We ran r2SCAN meta-GGA on the OPb2Zr6(001) surface (P4/mnc, tetragonal) (Zr4O termination above Zr2Pb2 and, on the other side, Zr2Pb2 termination above Zr4O) and found that its surface energy averaged over both terminations is 1.35 J/m2 and its average tensile surface stress (τ11 + τ22)/2 is 0.8 N/m.
When the Cu2SSe3SnZn(1-10) surface (P1, triclinic) (CuSe termination above ZnSe and, on the other side, CuSnSeS termination above ZnSe) is calculated with r2SCAN meta-GGA, the surface energy averaged over both terminations is 0.50 J/m2 and the average tensile surface stress (τ11 + τ22)/2 is 0.5 N/m.
We ran r2SCAN meta-GGA on the (0001) surface of CaZnGe (P63/mmc) (ending in ZnGe over Ca and, on the other side, ending in Ca over ZnGe) and found that its surface energy averaged over both terminations is 1.29 J/m2 and its average tensile surface stress (τ11 + τ22)/2 is 0.7 N/m.
When the AgSrZn(011) surface (Imm2, orthorhombic) (SrAg termination above Zn and, on the other side, Sr termination above Zn) is calculated with r2SCAN meta-GGA, the surface energy averaged over both terminations is 0.54 J/m2 and the average tensile surface stress (τ11 + τ22)/2 is 0.5 N/m.
When the (0001) surface of Ni7B3 (P63mc) (ending in Ni (out of 4 Ni) over 3 B and, on the other side, ending in 3 Ni (out of 4 Ni) over 3 Ni) is calculated with r2SCAN meta-GGA, the surface energy averaged over both terminations is 2.49 J/m2 and the average tensile surface stress (τ11 + τ22)/2 is 0.3 N/m.
We ran r2SCAN meta-GGA on the Ca3Ga2O12Si3 garnet(110) surface (half a layer of O termination above 2 O and, on the other side, half a layer of O termination above Ga2O2) and found that its surface energy averaged over both terminations is 1.64 J/m2, its height of occupied surface states above the valence-band maximum (VBM) is 1.59 eV, its depth of empty surface states below the conduction band minimum is 0.36 eV and its average tensile surface stress (τ11 + τ22)/2 is -1.0 N/m.
We ran r2SCAN meta-GGA on the (001) surface of Ca2AuSi2 (C2/m) (ending in CaSi over CaSi and, on the other side, ending in Au over Ca) and found that its surface energy averaged over both terminations is 0.91 J/m2 and its average tensile surface stress (τ11 + τ22)/2 is 0.3 N/m.
When the Ba2Ge4IrRh3(100) surface (P-4m2, tetragonal) (BaRhIrGe2 termination above BaRh2Ge2 and, on the other side, BaRh2Ge2 termination above BaRhIrGe2) is calculated with r2SCAN meta-GGA, the surface energy averaged over both terminations is 1.34 J/m2 and the average tensile surface stress (τ11 + τ22)/2 is 0.6 N/m.